Calculated properties

Negative charge carriers (e⁻) in CaMgGe in Pnma was studied in r2SCAN with spin–orbit coupling (remark: The undoped crystal's own electrons and holes change the coefficient by 10 μV/K or more up to 10¹⁸ per cm³ at 300 K, up to 10¹⁹ at 600 K and up to 10²⁰ at 900 K, and the second set's often at heavier doping and lower temperature too. Those values hang on the gap, and on giving electrons and holes the same relaxation time. r2SCAN usually makes a gap too narrow. HSE06 gives these bands a gap of 0.27 eV), where its Seebeck coefficient at 300 K (doping 1e+18 per cm³) equals -279 μV/K, its Seebeck coefficient at 300 K (doping 1e+19 per cm³) equals -326 μV/K, its Seebeck coefficient at 300 K (doping 1e+20 per cm³) equals -155 μV/K and its Seebeck coefficient at 300 K (doping 1e+21 per cm³) equals -56 μV/K.